crystal & space group & system & theory & 50% thermal conductivity accumulation frequency at 100 nm grain size [cm^-1] & 90% thermal conductivity accumulation frequency at 100 nm grain size [cm^-1] \\
\hline
SrEr2O4 & #62 & at 600 K & r²SCAN & 74 & 163 \\
scheelite-type PbMoO4 & - & at 300 K & r²SCAN & 61 & 335 \\
Cu2InGaO4 & #164 & at 600 K & r²SCAN & 95 & 252 \\
Ba2Mn2O5 & #55 & at 300 K & r2SCAN+U & 80 & 261 \\